Na5Ni3F18 (P312) | r2SCAN+U | net spin moment: 0.04 μB/atom
thallous sulfide (Tl2S) (P-3m1) | r2SCAN | E_form: -0.43 eV atom⁻¹; vs experiment: Tl2S (R-3): formation enthalpy = -0.335 eV/atom (298 K)